Simulation summary

Q: What does r²SCAN with HSE06 band edges give for tungsten incorporated on the silicon sublattice in 3C-SiC?
A: The zero-phonon line energy E_ZPL for capture of a hole by the defect with charge +1 is 1.28 eV, the Franck–Condon relaxation energy on hole trapping by the +1 charge state is 0.27 eV, the average phonon energy for hole capture in charge state +1 is 93 meV, the S (Huang–Rhys, lower bound) for h⁺ capture at q = +1 is 2.8, the classical activation barrier to radiationless hole capture at a centre of charge +1 is 0.97 eV and the free-to-bound emission linewidth at 300 K (hole capture in charge state +1) is 0.38 eV.

Q: What does r²SCAN with HSE06 band edges give for molybdenum incorporated on the tantalum sublattice in LiNbO3-type LiTaO₃ (remark: a charge may not be stable)?
A: The zero-phonon line energy E_ZPL for capture of a hole by the defect with charge 0 is 3.59 eV, the Franck–Condon relaxation energy on hole trapping by the 0 charge state is 1.04 eV, the average phonon energy for hole capture in charge state 0 is 84 meV, the S (Huang–Rhys, lower bound) for h⁺ capture at q = 0 is 12.4, the classical activation barrier to radiationless hole capture at a centre of charge 0 is 1.55 eV and the free-to-bound emission linewidth at 300 K (hole capture in charge state 0) is 0.73 eV.

Q: What does DD-RSH-CAM give for an aluminum interstitial in HfZrO₄ (P2₁, monoclinic) (chemically ordered alloy) (remark: a lower state may be missing; this method missed its lab check on levels)?
A: The zero-phonon line energy E_ZPL for capture of a hole by the defect with charge +2 is 5.21 eV, the Franck–Condon relaxation energy on hole trapping by the +2 charge state is 0.99 eV, the Eem (radiative h⁺ capture, initial charge +2) is 4.21 eV and the free-to-bound emission linewidth at 300 K (hole capture in charge state +2) is 0.65 eV.

Task: estimate the DD-RSH-CAM result for substitutional cobalt in C (Fd3̄m, cubic) (remark: this method missed its lab check on levels).
Answer: zero-phonon line energy E_ZPL for capture of a hole by the defect with charge -1 3.06 eV, Franck–Condon relaxation energy on hole trapping by the -1 charge state 0.22 eV, average phonon energy for hole capture in charge state -1 101 meV, S (Huang–Rhys, lower bound) for h⁺ capture at q = -1 2.1, classical activation barrier to radiationless hole capture at a centre of charge -1 9.34 eV and Eem (radiative h⁺ capture, initial charge -1) 2.85 eV

Q: What does HSE06 give for Ge on Zn's site in ZnTe (F-43m)?
A: The zero-phonon energy for electron capture at a centre of charge +1 is 1.46 eV, the Franck–Condon relaxation energy on electron trapping by the +1 charge state is 0.34 eV, the mean phonon energy of the q → q − 1 electron-capture transition with q = +1 is 18 meV, the lower bound to the Huang-Rhys S factor for electron capture at a centre in charge state +1 is 19.6, the classical nonradiative multiphonon (NMP) barrier for electron capture in charge state +1 is 0.90 eV and the PL band maximum ħω_max for radiative capture of a CBM electron in charge state +1 is 1.11 eV.

Task: estimate the r²SCAN with HSE06 band edges result for germanium incorporated on the scandium sublattice in bixbyite Sc₂O₃ (substitutional site 8a, coordination number 6 with O ligands, mean bond length at the site 2.12 Å) (remark: this method missed its lab check on levels).
Answer: zero-phonon line energy E_ZPL for capture of a hole by the defect with charge -1 3.67 eV, Franck–Condon relaxation energy on hole trapping by the -1 charge state 1.38 eV, average phonon energy for hole capture in charge state -1 52 meV, S (Huang–Rhys, lower bound) for h⁺ capture at q = -1 26.5, classical activation barrier to radiationless hole capture at a centre of charge -1 0.94 eV and free-to-bound emission linewidth at 300 K (hole capture in charge state -1) 0.72 eV

Task: estimate the r²SCAN with HSE06 band edges result for P on Hf's site in HfO2 (Pca21) (remark: this method missed its lab check on levels).
Answer: zero-phonon energy for electron capture at a centre of charge 0 3.18 eV, Franck–Condon relaxation energy on electron trapping by the 0 charge state 1.48 eV, mean phonon energy of the q → q − 1 electron-capture transition with q = 0 80 meV, lower bound to the Huang-Rhys S factor for electron capture at a centre in charge state 0 18.5, classical nonradiative multiphonon (NMP) barrier for electron capture in charge state 0 0.48 eV and emission linewidth at 300 K for electron capture by the 0 charge state 0.85 eV

Q: What does HSE06 give for tantalum incorporated on the germanium sublattice in argutite (GeO₂) (remark: this method missed its lab check on levels)?
A: The zero-phonon line energy E_ZPL for capture of a hole by the defect with charge 0 is 3.65 eV, the Franck–Condon relaxation energy on hole trapping by the 0 charge state is 0.82 eV, the average phonon energy for hole capture in charge state 0 is 90 meV, the S (Huang–Rhys, lower bound) for h⁺ capture at q = 0 is 9.1, the classical activation barrier to radiationless hole capture at a centre of charge 0 is 2.45 eV and the Eem (radiative h⁺ capture, initial charge 0) is 2.83 eV.